Calculated properties

When Sr2PdZn2 in Amm2, No. 38 is calculated with DFT-r2SCAN, the width of hyperbolic range is 0.00 eV and the mean interband ε2 from 800 to 2500 nm is 30.
When the 193Ir Mössbauer spectrum of VMnIrGa in I-4m2, No. 119 is calculated with DFT-r2SCAN, the isomer shift against Ir metal (Ir) is 0.60 mm/s.
When K2EuSi4O10 in P-1, No. 2 is calculated with DFT-r2SCAN, the nearest neighbours (Si–O) is 1.58 Å, the nearest neighbours (Eu–O) is 2.36 Å and the nearest neighbours (K–O) is 2.62 Å.
We ran DFT-r2SCAN on ScV4Al8 in I4/mmm, No. 139 and found that its net magnetic moment is 0.00 μB/atom.
We ran DFT-r2SCAN on TaNi2Rh in Amm2, No. 38 and found that its plasma frequency is 2.00 eV, its rms Fermi velocity is 2.39 ×10⁵ m/s, its resistivity times mean free path is 45.0 ×10⁻¹⁶ Ω m², its lowest plasma frequency is 1.97 eV, its highest plasma frequency is 2.06 eV and its resistivity times mean free path along best axis is 33.6 ×10⁻¹⁶ Ω m².
When LaPt4Si in Cmcm is calculated with DFT-r2SCAN, the nearest neighbours (Pt–Si) is 2.35 Å, the nearest neighbours (Pt–Pt) is 2.75 Å and the nearest neighbours (La–Pt) is 2.91 Å.
We ran DFT-r2SCAN on Na17Al5O16 in Cm, No. 8 and found that its mean electron effective mass is 0.44 m_e.
We ran DFT-r2SCAN on Pt2O2F3 in C2/c and found that its nearest neighbours (Pt–O) is 1.99 Å and its nearest neighbours (Pt–F) is 2.04 Å.
When Y8SiSe3S3 in R-3m, No. 166 is calculated with DFT-r2SCAN, the band centre from the Fermi level (filled shells, S 3p) is -5.44 eV.
We ran r2SCAN+U on MgMnV2O6 in C2/c and found that its electrons per atom (filled shells, Mn 3d) is 5.1, its band centre from the valence band top (filled shells, Mn 3d) is -3.48 eV, its electrons per atom (filled shells, V 3d) is 3.0, its band centre from the valence band top (filled shells, V 3d) is -4.12 eV, its electrons per atom (filled shells, O 2p) is 5.0 and its band centre from the valence band top (filled shells, O 2p) is -4.75 eV.
When La4MgZn2Al in R-3m, No. 166 is calculated with DFT-r2SCAN, the width of hyperbolic range is 0.00 eV and the mean interband ε2 from 800 to 2500 nm is 30.
When AgGaSnS4 in I-4, No. 82 is calculated with r2SCAN+rVV10, the shear modulus is 16.6 GPa, the Young's modulus is 43.4 GPa, the Poisson ratio is 0.31, the density is 4.26 g/cm³, the hydrostatic bulk modulus is 37.4 GPa and the universal anisotropy index is 1.5.
We ran r2SCAN+rVV10 on Ba8PdBi5 in I-4, No. 82 and found that its mean Bader charge (Ba) is 1.23 e, its mean Bader charge (Pd) is -1.36 e and its mean Bader charge (Bi) is -1.69 e.
We ran DFT-r2SCAN on Pd2RhSb in F-43m and found that its electrons per atom (filled shells, Pd 4d) is 9.4, its band centre from the Fermi level (filled shells, Pd 4d) is -2.96 eV, its electrons per atom (filled shells, Rh 4d) is 8.5, its band centre from the Fermi level (filled shells, Rh 4d) is -2.39 eV, its electrons per atom (filled shells, Sb 5s) is 1.5 and its band centre from the Fermi level (filled shells, Sb 5s) is -10.64 eV.
When C7H6K3N3O4PbS3 in P21/m, No. 11 is calculated with r2SCAN+rVV10 shifted to the HSE06 gap, the refractive index at long wavelengths is 1.77, the electronic permittivity is 3.12, the refractive index at 589 nm is 1.81, the birefringence at long wavelengths is 0.246, the birefringence at 589 nm is 0.276 and the Abbe number is 25.
We ran r2SCAN shifted to the HSE06 gap on BiMg2InO6 in R3, No. 146 and found that its refractive index at 589 nm (across c) is 2.21 and its refractive index at 589 nm (along c) is 2.15.
We ran DFT-r2SCAN on MgNi2IrB in P4/mmm, No. 123 and found that its permittivity at 633 nm (ε1) is -4.1 and its permittivity at 633 nm (ε2) is 21.
When Ba3Ti3O8 in P-1, No. 2 is calculated with r2SCAN+U, the electron mass (at 40° from b) is 0.69 m_e, the electron mass (at 41° from the normal to the ac plane) is 1.2 m_e and the electron mass (at 35° from the normal to the bc plane) is 7.3 m_e.
When DyPo in Fm-3m, No. 225 is calculated with r2SCAN+rVV10, the states at the Fermi level is 0.63 per eV per atom.
When Pb2PtCl6 in P21/c, No. 14 is calculated with r2SCAN+rVV10, the mean Bader charge (Pb) is 1.37 e, the mean Bader charge (Pt) is 0.60 e and the mean Bader charge (Cl) is -0.56 e.
We ran DFT-r2SCAN on CuFeIO6 in Pc, No. 7 and found that its hole mass (at 19° from the normal to the ab plane) is 6.2 m_e, its hole mass (at 19° from a) is 8.0 m_e and its hole mass (along b) is 14 m_e.
We ran r2SCAN+rVV10 on C10H8F3LiN4O in P-1, No. 2 and found that its energy above hull is 360 meV/atom, its cohesive energy is 4.91 eV/atom and its density is 1.60 g/cm³.
We ran r2SCAN+U on Tl2Cu2NiF6 in C2/m, No. 12 and found that its electron density of states mass is 0.83 m_e, its effective density of conduction states at 300 K is 1.9e+19 per cm³, its distance to the next conduction band of its spin is 0.28 eV, its hole mass is 36 m_e, its hole density of states mass is 27 m_e and its effective density of valence states at 300 K is 3.5e+21 per cm³.
When ordered Cs1.5K0.5MnBr4 in P-3m1, No. 164 is calculated with r2SCAN+U+rVV10, the electrons per atom (filled shells, Cs 5p) is 6.0, the band centre from the valence band top (filled shells, Cs 5p) is -7.09 eV, the electrons per atom (filled shells, K 3p) is 6.0, the band centre from the valence band top (filled shells, K 3p) is -12.15 eV, the electrons per atom (filled shells, Mn 3d) is 5.2 and the band centre from the valence band top (filled shells, Mn 3d) is -2.73 eV.
When CoPd2Ag in R-3m, No. 166 is calculated with DFT-r2SCAN, the volume is 14.7 Å³/atom.
When RaMn2Sb2 in I4/mmm, No. 139 is calculated with r2SCAN+rVV10, the mean Bader basin volume (Ra) is 32.8 Å³, the mean Bader basin volume (Mn) is 16.2 Å³ and the mean Bader basin volume (Sb) is 39.0 Å³.
We ran DFT-r2SCAN on Ti4Fe3Ni in Pmmm, No. 47 and found that its formation energy is -0.26 eV/atom.
We ran r2SCAN+rVV10 on KZnCrTe3 in P21/m, No. 11 and found that its site moments (Cr) is 3.22 μB.
When ZnFe2V3O11 in P-1, No. 2 is calculated with r2SCAN+U, the elastic constant (C45) is 0.1 GPa, the elastic constant (C46) is -2.9 GPa and the elastic constant (C56) is 1.2 GPa.
We ran DFT-r2SCAN on AgIn2 in Fm-3m, No. 225 and found that its states at the Fermi level per eV per atom of its element (Ag 4d) is 0.050, its states at the Fermi level per eV per atom of its element (In 5s) is 0.095 and its states at the Fermi level per eV per atom of its element (In 5p) is 0.36.
When C32H40N2S2 in P-1, No. 2 is calculated with r2SCAN + SOC, the valence spin splitting is 0.00 meV, the valence spin splitting coefficient α is 0.00 eV Å, the conduction spin splitting is 0.00 meV and the conduction spin splitting coefficient α is 0.00 eV Å.
When YNiPt2 in P4/mmm, No. 123 is calculated with DFT-r2SCAN, the formation energy is -0.81 eV/atom.